Within r²SCAN+rVV10, RhPdAs (P4/nmm) is found to have a net spin moment of 0.00 μ_B/atom.
Within r²SCAN+D4, monoclinic B₂Br₈S₄ (No. 12) is found to have a net spin moment of 0.00 μ_B/atom.
Within r²SCAN0, rhombohedral calcium hexafluorosilicate (No. 166) is found to have a net spin moment of 0.00 μ_B/atom.
tetragonal Ni₄Si₄Sr (No. 137) was studied in DFT-r2SCAN, where its net spin moment equals 0.00 μ_B/atom.